Simulation summary

1. pristine AlN(10-10), Al atom (in CH3AlCl; bonded to C and Cl, and to 2 N and Al of the surface) of reacted AlMe2Cl (split into CH3AlCl (on Al and N) and CH3 (on Al)), adsorbed at a surface density of 1.08 × 10¹⁴ per cm²: HSE06 ΔSCF on r2SCAN+rVV10 geometries (remark: its lab check passed, but had no case like this; other products may be lower) core-level Al 2p3/2 binding-energy shift (relative to the substrate's own line) 1.39 eV
2. amorphous In2O3, In atom (neighbours O at 2.05, 2.10, 2.13, 2.15 and 2.27 Å; nearest metal In at 3.15 Å; 4.4 Å from the defect) at an O vacancy (charge +1; the missing O was bonded to 3 In; nearest metals In at 1.9 Å, In at 2.0 Å, In at 2.9 Å, In at 3.6 Å and In at 3.7 Å): r2SCAN meta-GGA (remark: a learned potential made the glass; it may ionize in a larger cell; this form is never the stable one in HSE06) net s spin on the atom (in its PAW sphere) 0.004 electrons, net p spin on the atom (in its PAW sphere) 0.003 electrons, net d spin on the atom (in its PAW sphere) 0.001 electrons
3. the gas-phase oxidative addition Ru(Me-amd)2(CO) + NH3 → RuH(Me-amd)2(NH2)(CO), Me-amd: N,N'-dimethylacetamidinate: ωB97X-D3(BJ) (remark: a species has a lower, rearranged form) Hirshfeld charge on the Ru in the product 0.51 e
4. the gas-phase dissociation IrO2I2⁺ (rearranged) → IrO2I + I⁺: ωB97M-V//ωB97X-D3(BJ) (remark: not checked against measurements; includes a large, rough spin-orbit shift) dissociation energy at 0 K 2.03 eV
5. the reaction SiOCH(CH3)2* → CH3CH(CH3)O* + Si* on Si-terminated C49-TiSi2(021) (axes a < c < b): optB88-vdW//rev-vdW-DF2 (remark: not checked against measurements) reaction energy (each species adsorbed separately) -0.33 eV
6. Hf-doped InGaZnO$_4$ (R3m, 11.1% of Zn sites substituted, 1.4×10²¹ cm⁻³), gallium and zinc occupying different crystal layers, neutral dopant superlattice, r2SCAN cell parameters of the undoped host, SOC excluded: r2SCAN meta-GGA (remark: not checked against measurements) Fermi level above the conduction band edge 1.835 eV
7. amorphous ternary oxide containing indium and zinc in a mole ratio of 1 to 5, Zn atom (bonded to 3 O and 1 H; to 4 O without the defect; 1.73 Å from the defect) at an O vacancy holding one H (charge -1; as H on metal; the missing O was bonded to 1 In and 3 Zn; nearest metals Zn at 1.8 Å, Zn at 2.2 Å, In at 2.3 Å, Zn at 2.5 Å and Zn at 3.1 Å): HSE06 on r2SCAN geometries (remark: such values missed their lab check; a learned potential made the glass; it may ionize in a larger cell; metals trap two of the electrons, and in HSE06 such forms are almost never as stable as charge +1) quadrupole coupling C_Q of ⁶⁷Zn -21.5 MHz
8. CHCHCHCHCH + O → CHCHCCHCH + OH reaction with all species adsorbed on Ni(111): harmonic transition-state theory on optB88-vdW//rev-vdW-DF2 (remark: the same calculation in rev-vdW-DF2 missed its lab check on barriers) log10 of the forward rate constant in s⁻¹ (200 °C, per site at unit coverages) 1.8, log10 of the forward rate constant in s⁻¹ (300 °C, per site at unit coverages) 3.8, log10 of the forward rate constant in s⁻¹ (400 °C, per site at unit coverages) 5.2, log10 of the backward rate constant in s⁻¹ (300 °C, per site at unit coverages) 3.3
9. gaseous IrCl2(NH2), name: amidodichloroiridium: ωB97M-V//ωB97X-D3(BJ) (remark: not checked against measurements) vertical ionization energy 8.72 eV, adiabatic ionization energy 8.67 eV, vertical electron affinity 1.64 eV, adiabatic electron affinity 2.48 eV, anion vertical detachment energy 2.83 eV
10. amorphous Si$_3$N$_4$ surface with 4.3 F/nm² and 4.3 NH/nm², etch step (*N)3SiF + F2(g) → (*N)2SiF2 + *NF (F2 breaking the Si-N back bond), reacting Si: initial d(Si-F) = 1.58 Å, d(Si-N) = 1.73, 1.77, 1.80 Å, 1.80 Å bond broken, 1.16 nm² supercell: RPBE//r2SCAN+rVV10 (remark: not checked against measurements; its edge-sharing tetrahedra may be unusually reactive; one patch of a glass that a learned potential made; one site of one small amorphous model; the surface is metastable, as it has a lower form) reaction energy (from the separated reactants to the product) -3.29 eV
11. the reaction CH3CH2CH3* → CH3CH2CH2* + H* on Ru(0001): rev-vdW-DF2 (remark: not checked against measurements) reaction energy (each species adsorbed separately) -0.27 eV
12. reaction MoO2Br2(g) + 3 SiH4(g) → Mo(s) + SiBr2(g) + 2 SiH3OH(g) + 2 H2(g): ωB97M(2) with measured sublimation enthalpies (remark: the same calculation in ωB97M-V missed its lab check) reaction enthalpy at 298 K -1.44 eV
13. amorphous InGaZnO$_4$ generated with a cooling rate of 270 K/ps, O atom (neighbours Ga at 1.89 Å (which has 4 O), Ga at 1.91 Å (4 O), Ga at 1.98 Å (4 O); 1.68 Å from the defect) at an O vacancy (charge +2; the missing O was bonded to 1 In and 2 Ga; nearest metals Ga at 1.6 Å, Ga at 2.1 Å, In at 2.3 Å, In at 3.3 Å and Zn at 3.6 Å): HSE06 on r2SCAN geometries (remark: such values missed their lab check; a learned potential made the glass; includes a lasting rearrangement of the glass) quadrupole coupling C_Q of ¹⁷O 6.50 MHz, field-gradient asymmetry η 0.48
14. wurtzite Al0.75Sc0.25N with Hf on 6.25% of the cation sites and compensating vacancies on 2.08% of the cation sites, (0001) film at -3% biaxial strain, one quasi-random Al32Sc12Hf3N48 cell, single domain: GGA-PBEsol (remark: not checked against measurements) piezoelectric constant e33 1.97 C/m², piezoelectric constant e31 -0.78 C/m², piezoelectric constant e15 -0.46 C/m², piezoelectric constant e31,f of a clamped film -1.83 C/m²
15. alpha-tungsten, substitutional Ga: GGA-PBEsol (remark: this method missed its lab check) relaxation volume -1.3 Å³, slope of the formation energy with tensile biaxial strain in the (110) plane 30 meV/%, slope of the formation energy with tensile strain under uniaxial stress along [100] 12 meV/%
16. the reaction cyclo[C(CH2CH3)CH2CH2CHCH]* → EtCpH* + H* on Si-terminated CoSi2(111), EtCpH: 1-ethylcyclopentadiene: harmonic transition-state theory on r2SCAN+rVV10//rev-vdW-DF2 (remark: the same calculation in rev-vdW-DF2 missed its lab check on barriers) log10 of the forward rate constant in s⁻¹ (200 °C) 5.8, log10 of the forward rate constant in s⁻¹ (300 °C) 7.0, log10 of the forward rate constant in s⁻¹ (400 °C) 7.9, log10 of the backward rate constant in s⁻¹ (300 °C, per site at unit coverages) 6.6
17. reaction Sc(C2H5)Cp2* → Sc(C2H4)Cp2* + H* on Al/Sc-terminated Al3Sc(111): optB88-vdW//rev-vdW-DF2 (remark: the same calculation in rev-vdW-DF2 missed its lab check) activation barrier from the adsorbed reactant 0.93 eV
18. single gas-phase pair of neutral Xe and La atoms, lowest electronic state found, relative to the separated-atom limit: scalar-relativistic MP2 (remark: not checked against measurements) interaction energy (0.4 Å apart) 7433.5 eV, interaction energy (0.45 Å apart) 5312.9 eV, interaction energy (0.5 Å apart) 3831.2 eV, interaction energy (0.6 Å apart) 2099.6 eV, interaction energy (0.7 Å apart) 1281.1 eV, interaction energy (0.8 Å apart) 811.9 eV
19. a-SiO$_2$ with OH coverage of 4.1 nm⁻², C atom (in a molecule with no bond to the surface; bonded to 2 H, N and C; one of 4 alike) of intact adsorbed Zr(NEtMe)4, adsorbed at a surface density of 0.69 × 10¹⁴ per cm²: HSE06 ΔSCF on r2SCAN+rVV10 geometries (remark: its lab check passed, but had no case like this; one small patch, and a learned potential made the glass; the surface is metastable, as it has a lower form; at best metastable, as a reacted form is lower) core-level C 1s binding energy (from the vacuum level of the adsorbate-free surface, calibrated to one measured line) 290.96 eV
20. hexagonal La2O3 [P-3m1], vacancy of La, charge -2, spin 1/2, about Cs symmetry, nucleus: La with 8 O at 2.34 to 2.88 Å, 2.75 Å from the atom with the most spin: HSE06 hybrid DFT (remark: this charge is never the stable one; the state is in doubt; the isotropic part lacks core polarization) isotropic ¹³⁹La hyperfine coupling a -22.2 MHz, axial ¹³⁹La hyperfine coupling b (A∥ = a + 2b) -1.54 MHz
21. the gas-phase dissociative electron attachment e⁻ + ZnMe(OEt) → ZnMe + OEt⁻: r2SCAN-D4//ωB97X-D3(BJ) (remark: not checked against measurements) thermochemical threshold energy at 0 K 2.03 eV
22. amorphous ternary oxide containing indium and gallium in a mole ratio of 1 to 1, O atom (bonded to 1 In and 2 Ga; 2.71 Å from the defect) at an O vacancy holding two H (charge 0; as two H on metals; the missing O was bonded to 1 In and 2 Ga; nearest metals Ga at 1.9 Å, Ga at 2.0 Å, In at 2.2 Å, In at 3.5 Å and Ga at 3.7 Å): r2SCAN meta-GGA (remark: not checked against measurements; a learned potential made the glass; with the core hole its sign may differ) initial-state O 1s binding-energy shift (relative to its element's mean in the defect-free film) -0.32 eV, initial-state O 1s binding-energy shift (relative to the same atom without the defect) -0.12 eV
23. an isolated pair of neutral Nb and La atoms, lowest electronic state found, spin-unrestricted: scalar-relativistic CCSD(T) (remark: unlike r2SCAN's) net number of unpaired spins (1.2 Å apart) 0.00, net number of unpaired spins (1.4 Å apart) 2, net number of unpaired spins (1.5 Å apart) 2, net number of unpaired spins (1.6 Å apart) 2, net number of unpaired spins (1.8 Å apart) 2
24. PbCa [P4/mmm], at the r2SCAN equilibrium geometry: r2SCAN + SOC (remark: the lattice has imaginary phonons at 295 K in one or more functionals) product ρλ of resistivity and mean free path (constant mean free path, along a) 13.3 ×10⁻¹⁶ Ω m², product ρλ of resistivity and mean free path (constant mean free path, along c) 44.1 ×10⁻¹⁶ Ω m², product ρλ of resistivity and mean free path (constant mean free path, from the conductivity's mean over directions) 17.3 ×10⁻¹⁶ Ω m²
25. amorphous Al$_2$O$_3$ with 7.2×10¹⁴ OH/cm², MoO2Cl2 adsorbed on a full inhibitor layer of butyl(dimethylamino)dimethylsilane (bound by SiMe2(nBu)(NMe2) + H* → SiC6H15* + C2H7N; 2.7 per nm²), less one molecule per cell,, cell footprint 1.11 nm²: r2SCAN+rVV10 (remark: one patch of a glass that a learned potential made; the reference layer relaxed to a lower form; the slab has a lower form) shortest distance from the molecule's O to the surface's H 2.06 Å, shortest distance from the molecule's Mo to the surface's O 2.17 Å, height of the precursor's Mo above the undisturbed layer's top heavy atom -1.5 Å, net Bader charge of the adsorbed molecule -0.14 e
26. F atom loss from gaseous SiF$_2$(NH$_3$) to form SiF(NH$_3$): r2SCAN-D4//ωB97X-D3(BJ) (remark: not checked against measurements) bond dissociation energy at 0 K 6.36 eV
27. tBuNH2 adsorbed on bare Co(0001), adsorbed as the whole molecule, 1.19 per square nanometre: r2SCAN+rVV10 shortest bond from adsorbate N to surface Co 2.12 Å, largest change in C-N bond length on adsorption 0.027 Å, largest change in C-C bond length on adsorption -0.013 Å
28. an isolated pair of neutral Ga and Sr atoms, lowest electronic state found, the interaction energy over the bare nuclei's repulsion: scalar-relativistic r2SCAN (remark: not checked against measurements) screening function (0.6 Å apart) 0.0374, screening function (0.7 Å apart) 0.0241, screening function (0.8 Å apart) 0.0161, screening function (0.9 Å apart) 0.0113, screening function (1 Å apart) 0.00815, screening function (1.1 Å apart) 0.00597
29. gas-phase dissociative ionization e⁻ + nOctSH → CH3CH2CH2CH2CH2CH2CH2CH2 + SH⁺ + 2 e⁻, parent molecule: 1-octanethiol: PBE0-D3(BJ)//ωB97X-D3(BJ) (remark: not checked against measurements) thermochemical threshold energy at 0 K 13.46 eV
30. single gas-phase pair of neutral Be and Ar atoms, lowest-energy electronic state found: scalar-relativistic r2SCAN highest occupied orbital energy (2.2 Å apart) -4.62 eV, highest occupied orbital energy (2.4 Å apart) -4.92 eV, highest occupied orbital energy (2.6 Å apart) -5.17 eV, highest occupied orbital energy (2.8 Å apart) -5.36 eV, highest occupied orbital energy (3 Å apart) -5.49 eV, highest occupied orbital energy (3.25 Å apart) -5.60 eV
31. SiH(NMe2)3 adsorbed on bare TiN(100), coverage 0.86 per nm², intact: r2SCAN+rVV10 net Bader charge on the adsorbate 0.09 e, work function change on adsorption -0.32 eV
32. vacant O site near the boundary between Al$_2$O$_3$ and GaN(0001), N-face (000-1) GaN/a-Al$_2$O$_3$ interface 2, site 4.7 Å into the Al$_2$O$_3$, bonded to 3 Al: HISS (remark: one site in one model; the same calculation in HSE06 missed its lab check) transition level above valence band of GaN (+1/0) 3.48 eV